Calculated properties

Crystal; Symmetry; Case; Functional; Remark; Migration barrier for diffusion in three dimensions (without zero-point energy) [eV]; Migration barrier for diffusion in three dimensions (with zero-point energy from r2SCAN) [eV]
tetragonal tungsten silicide; I4/mmm, No. 139; nitrogen hopping between interstitial positions; r²SCAN+rVV10 on rescaled r²SCAN geometries; not checked against measurements; 1.56; 1.50